Calculated properties

## Ga4P2AsSb in Pmm2, #25
r²SCAN results
computed lowest direct band-gap energy E_dir: 0.826 eV

## Y4Hf3ZrSb4 in C2/m
MS-PBEl results
remark: doubtful: it includes the strain energy of another functional's geometry
E_form: -0.8 eV per atom